First-principles data

PBE+D3(BJ) run on ordered AlGaMg0.5Zn0.5O4 (space group Imm2) (remark: doubtful: it includes the strain energy of another functional's geometry) finished: energy of mixing from AlGaZnO4 and AlGaMgO4 in the Imma structure = -1.290 meV/atom